r2SCAN+rVV10 gives polar orthorhombic (Pca21) Hf0.5Zr0.5O2 with N on 3.12% of the anion sites and compensating vacancies on 1.56% of the O sites ((111) film at 0% biaxial strain, one quasi-random Hf16Zr16O61N2 cell, single domain, axis 1 the long one and 3 along the polarization as counted from fluorite) (remark: not checked against measurements) an elastic constant C44 of 87 GPa, an elastic constant C55 of 88 GPa and an elastic constant C66 of 122 GPa.